DFT results

Q: What does DD-PBE0 on HSE06 geometries give for Si on Al's site next to a vacancy of N in wurtzite AlN in P63mc (charge -3, spin 1/2, about Cs symmetry, nucleus: Al with 3 N at 1.91 to 1.93 Å and 1 Si at 2.33 Å, 2.33 Å from the atom with the most spin, mean of 2 alike) (remark: the isotropic part lacks core polarization)?
A: The isotropic component of the aluminum-27 hyperfine interaction is 90.1 MHz and the ²⁷Al anisotropic hyperfine constant b (A∥ = a + 2b) is 8.85 MHz.

Q: What does PBEsol on HSE06 geometries give for the complex formed by an Al vacancy and a Ca substitutional on Al in alpha-Al₂O₃ in R-3c (charge -3, spin 1/2, about C1 symmetry, nucleus: Al with 6 O at 1.83 to 1.97 Å, part of the defect, 3.7 Å from the atom with the most spin) (remark: the isotropic part lacks core polarization)?
A: The isotropic component of the aluminum-27 hyperfine interaction is -0.12 MHz and the ²⁷Al anisotropic hyperfine constant b (A∥ = a + 2b) is 0.29 MHz.